RhSi [No. 62], O bound to the Rh vacancy, O uptake from H₂O with H₂ evolution, at a site bordered by 3 Si, counting the cost of creating the vacancy by moving one Rh to its elemental phase / PBEsol on rescaled r2SCAN geometries (remark: not checked against measurements) / E_sol (no ZPE) 2.81 eV / ΔE_sol (with r2SCAN ZPE correction) 2.61 eV
Mo₂N [No. 141], Al_Mo defect, chemical potentials bounded by the elemental phases or spontaneous vacancy formation, competing compounds not considered / optB86b-vdW on r2SCAN geometries (remark: not checked against measurements; the host's order may not be its lowest; the perfect host can distort, which makes this less sure; may not be converged with the cell's size) / Al impurity formation energy in the Mo-rich limit, referenced to bulk Al -0.84 eV / Al impurity formation energy in the N-rich limit, referenced to bulk Al -1.09 eV
amorphous SiC:H with a hydrogen content of 42 at.% (simulation cell Si₄₀C₄₄H₆₀), one NO molecule, lowest-energy site in one cell, centered 2.11 Å from the nearest atom of the pristine glass, shortest contact N–H 1.88 Å / r2SCAN on r2SCAN+rVV10 geometries (remark: not checked against measurements; the glass is a bond-switching model; the search can miss sites where the gas takes an electron or reacts) / E_sol (vs. free gas, < 0 if bound) 0.03 eV
additional magnesium atom in the amorphous Ru₃₇Ta₃₇N₂₆ matrix, largest-void insertion with ionic relaxation, mean of the per-site values / RPBE on r2SCAN geometries (remark: not checked against measurements; a learned potential made the glass) / formation energy in the Mg-rich limit (bulk Mg reference) 0.57 eV
amorphous SiCN:H with a hydrogen content of 21 at.% (simulation cell Si₄₆N₃₂C₂₆H₂₈), one HCl molecule, lowest-energy site in one cell, centered 1.6 Å from the nearest atom of the pristine glass, shortest contact H–N 1.92 Å / PBE0-D3(BJ) on r2SCAN+rVV10 geometries (remark: not checked against measurements; the glass is a bond-switching model; bonds of the glass change; for the intact gas, which may also react with the glass; counted from a lower form of the glass) / E_sol (vs. free gas, < 0 if bound) -0.66 eV
WSi₂ [No. 139], Ti_W defect, chemical potentials bounded by the elemental phases or spontaneous vacancy formation, competing compounds not considered / PBEsol on r2SCAN geometries (remark: not checked against measurements; may not be converged with the cell's size) / Ti impurity formation energy in the W-rich limit, referenced to bulk Ti -0.42 eV / Ti impurity formation energy in the Si-rich limit, referenced to bulk Ti -1.76 eV
SiO₂ in non-crystalline form, one Cl2 molecule, lowest-energy site in one cell, centered 3 Å from the nearest atom of the pristine glass, shortest contact Cl–O 2.80 Å / rev-vdW-DF2 on r2SCAN+rVV10 geometries (remark: not checked against measurements; a learned potential made the glass) / E_sol (vs. free gas, < 0 if bound) -0.34 eV
additional aluminum atom in the amorphous Hf₄₁Si₁₁N₄₈ matrix, largest-void insertion with ionic relaxation, mean of the per-site values / RPBE on r2SCAN geometries (remark: not checked against measurements; a learned potential made the glass) / formation energy in the Al-rich limit (bulk Al reference) 0.70 eV
TaC [No. 225], B bound to the Ta vacancy, B–C coordination number 3, E_f(V_Ta) included, reference states: rhombohedral α-B and elemental Ta / PBEsol on rescaled r2SCAN geometries (remark: not checked against measurements) / E_sol (no ZPE) 4.42 eV
additional zinc atom in the amorphous Ta₂O₅ matrix, total charge +2, E_F halfway between the band edges, sample mean over cells with the metal at each cell's lowest-energy site / DD-PBE0 on r2SCAN geometries (remark: not checked against measurements; a learned potential made the glass) / solution energy relative to an isolated Zn atom -3.27 eV
amorphous SiN:H network in which H makes up 20% of the atoms (Si₄₄N₆₂H₂₆ cell), one Xe atom, lowest-energy site in one cell, centered 3.12 Å from the nearest atom of the pristine glass, shortest contact Xe–H 3.12 Å / r2SCAN on r2SCAN+rVV10 geometries (remark: not checked against measurements; the glass is a bond-switching model) / E_sol (vs. free gas, < 0 if bound) -0.11 eV
TiO₂ in non-crystalline form, one Ar atom, lowest-energy site in one cell, centered 2.5 Å from the nearest atom of the pristine glass, shortest contact Ar–O 2.78 Å / r2SCAN on r2SCAN+rVV10 geometries (remark: not checked against measurements; a learned potential made the glass) / E_sol (vs. free gas, < 0 if bound) 0.70 eV
7 at.% F-doped silica glass (SiOF) modeled as Si₃₆F₈O₆₈, one HCl molecule, lowest-energy site in one cell, centered 3.05 Å from the nearest atom of the pristine glass, shortest contact H–O 2.02 Å / rev-vdW-DF2 on r2SCAN+rVV10 geometries (remark: not checked against measurements; the glass is a bond-switching model) / E_sol (vs. free gas, < 0 if bound) -0.36 eV
Mo₃Si [No. 223], Fᵢ defect, lowest-energy site, F referenced to gas-phase F₂ / PBEsol on rescaled r2SCAN geometries (remark: not checked against measurements) / E_sol (no ZPE) 2.14 eV / ΔE_sol (with r2SCAN ZPE correction) 2.18 eV
an extra Mo atom in amorphous Ta2O5, charge +3, Fermi level at mid-gap, mean over cells' lowest sites / r2SCAN+rVV10 on r2SCAN geometries (remark: not checked against measurements; a learned potential made the glass) / formation energy in the Mo-rich limit (bulk Mo reference) -1.00 eV / solution energy relative to an isolated Mo atom -6.98 eV
Zr [No. 194], Oᵢ defect, lowest-energy site, O coordinated by 6 Zr, O from H₂O with H₂ released / r2SCAN+rVV10 on rescaled r2SCAN geometries (remark: the same calculation in r2SCAN missed its lab check on heats of solution) / E_sol (no ZPE) -3.68 eV / ΔE_sol (with r2SCAN ZPE correction) -3.91 eV
an extra Mo atom in fluorosilicate glass (SiOF) with 7% F, charge +1, Fermi level at mid-gap, mean over cells' lowest sites / r2SCAN+rVV10 on r2SCAN geometries (remark: not checked against measurements; the glass is a bond-switching model) / formation energy in the Mo-rich limit (bulk Mo reference) 4.22 eV / solution energy relative to an isolated Mo atom -1.77 eV
amorphous Si₄₂C₁₀O₆₄ cell representing H-free SiOC with 9 at.% C, one NO molecule, lowest-energy site in one cell, centered 2.91 Å from the nearest atom of the pristine glass, shortest contact N–O 2.97 Å / rev-vdW-DF2 on r2SCAN+rVV10 geometries (remark: not checked against measurements; the glass is a bond-switching model; the search can miss sites where the gas takes an electron or reacts) / E_sol (vs. free gas, < 0 if bound) -0.35 eV
Rh [No. 225], Br–vacancy complex, Br coordinated by 12 Rh, vacancy formation energy included, Br referenced to gas-phase Br₂ / RPBE on rescaled r2SCAN geometries (remark: not checked against measurements) / E_sol (no ZPE) 3.10 eV / ΔE_sol (with r2SCAN ZPE correction) 3.10 eV
Co [No. 225], B–vacancy complex, ferromagnetic, B next to 12 Co, including the vacancy's formation, B taken from α-rhombohedral B / r2SCAN on rescaled RPBE geometries (remark: not checked against measurements; this functional tends to overestimate metals' moments) / E_sol (no ZPE) 1.47 eV
additional sodium atom in the amorphous Na₂Si₂O₅ matrix, total charge +1, E_F halfway between the band edges, sample mean over cells with the metal at each cell's lowest-energy site / r2SCAN+rVV10 on r2SCAN geometries (remark: not checked against measurements; a learned potential made the glass) / formation energy in the Na-rich limit (bulk Na reference) -1.56 eV / solution energy relative to an isolated Na atom -2.69 eV
amorphous SiOCN with 11% H (modelled as Si40O40N18C10H14), one NO molecule, at one cell's lowest site, centred 3 Å from the nearest atom of the undisturbed glass, closest contact O to H 2.45 Å / rev-vdW-DF2 on r2SCAN+rVV10 geometries (remark: not checked against measurements; the glass is a bond-switching model; the search can miss sites where the gas takes an electron or reacts) / E_sol (vs. free gas, < 0 if bound) -0.35 eV
W₂N [No. 141], Al_N defect / PBEsol on r2SCAN geometries (remark: not checked against measurements; the host's order may not be its lowest) / dissolution energy of Al with bulk Al and N₂ as reference states 6.37 eV
TiSi₂ [No. 70], Ta_Si defect / r²SCAN (remark: not checked against measurements) / dissolution energy of Ta with elemental bulk Ta and Si as reference states 1.50 eV
Si₃₂C₁₆O₄₈H₃₂ model of organosilicate glass (SiCOH) in which one bridge in four is CH₂, one Ar atom, lowest-energy site in one cell, centered 2.75 Å from the nearest atom of the pristine glass, shortest contact Ar–H 2.84 Å / r2SCAN on r2SCAN+rVV10 geometries (remark: not checked against measurements; the glass is a bond-switching model) / E_sol (vs. free gas, < 0 if bound) -0.08 eV
RuAl [No. 221], Ta_Ru defect, chemical potentials bounded by the elemental phases or spontaneous vacancy formation, competing compounds not considered / r²SCAN (remark: not checked against measurements) / Ta impurity formation energy in the Ru-rich limit, referenced to bulk Ta 0.52 eV / Ta impurity formation energy in the Al-rich limit, referenced to bulk Ta -0.90 eV
Nb₂N [No. 162], Mo_Nb defect / optB86b-vdW on r2SCAN geometries (remark: not checked against measurements) / dissolution energy of Mo with elemental bulk Mo and Nb as reference states 0.99 eV
an extra Mo atom in amorphous SiO2 with one OH group to six Si, charge 0, mean over cells' lowest sites / PBEsol on r2SCAN geometries (remark: not checked against measurements; the glass is a bond-switching model) / formation energy in the Mo-rich limit (bulk Mo reference) 3.59 eV / solution energy relative to an isolated Mo atom -3.53 eV
Si₂N₂O in non-crystalline form, one H2 molecule, lowest-energy site in one cell, centered 3.18 Å from the nearest atom of the pristine glass, shortest contact H–O 2.82 Å / r2SCAN on r2SCAN+rVV10 geometries (remark: not checked against measurements; a learned potential made the glass) / E_sol (vs. free gas, < 0 if bound) -0.07 eV
additional tantalum atom in the amorphous Ta₅₀C₂₅N₂₅ matrix, largest-void insertion with ionic relaxation, mean of the per-site values / PBEsol on r2SCAN geometries (remark: not checked against measurements; a learned potential made the glass; the glass settled further at some sites) / formation energy in the Ta-rich limit (bulk Ta reference) -0.66 eV
Mo₂C [No. 60], Cu_Mo defect / r²SCAN (remark: not checked against measurements) / dissolution energy of Cu with elemental bulk Cu and Mo as reference states 1.65 eV
W [No. 229], Heᵢ defect, He dissolved from He gas into its most stable position, adjacent to 4 W / r²SCAN (remark: not checked against measurements) / E_sol (no ZPE) 6.47 eV / solution energy E_sol including zero-point energy 6.56 eV